At the r²SCAN level, CaPdTe (calcium palladium telluride) (P-6m2, #187) shows a volume per atom of 25 Å³ per atom.

At the SOGGA11 level, Nb2WTiC4 (niobium tungsten titanium carbide) (Cm, #8) shows a ΔHf of -0.4 eV/atom.

According to v2-sregTM, BaScSiF (P4/nmm, #129) (remark: doubtful) has a direction-averaged hole mass mh (harmonic mean) of 1.123 mₑ.

At the HSE06 level, CoPt2Ni intermetallic (C2/m, #12) shows a density of states within about 0.4 eV of the Fermi energy of 0.318 states/eV per atom, a spin polarization around the Fermi energy of -16.42 % and a largest atomic spin magnetic moment of 2.185 μ_B.

According to vdW-DF-cx, ScNbRh4 intermetallic (F-43m, #216) has a ΔHf of -0.4 eV/atom.

At the PET-MAD-S 1.6 (machine-learned potential) level, Y2SbTe (R-3m, #166) shows a Hill-averaged shear modulus GH of 31.02 GPa, a polycrystalline Young's modulus (Hill) of 78.89 GPa, an elastic constant C11 of 101.5 GPa, an elastic constant C12 of 30.78 GPa, an elastic constant C13 of 42.96 GPa and an elastic constant C33 of 82.04 GPa.

At the HISS level, BeZn4S5 (I-4m2) (+2.4% biaxial strain in the (001) plane) shows a computed energy gap of 4.3 eV.

At the LAK level, Ca4Co intermetallic (Pm-3m, #221) shows a volume per atom of 35 Å³ per atom.

According to r²SCAN, Ge5Si2C (Cmm2, #35) (P = 4 GPa) has a first-shell C bond distance (max.) of 2.098 angstrom and a ΔV/V0 of -3.827 %.

At the HSE06 level, MgCdSe2 (magnesium cadmium selenide) (P-4m2, #115) shows a computed minimum direct band gap of 2.473 eV.

According to LDA, BNbO4 (F-43m, #216) has an average electronic part of the relative permittivity of 2.864, a n_avg (long-wavelength limit, mean over directions) of 1.692 and a ne − no of 0.000.

According to HISS, SrIrFeB2 (I-4m2) has a computed energy gap of 0.0 eV.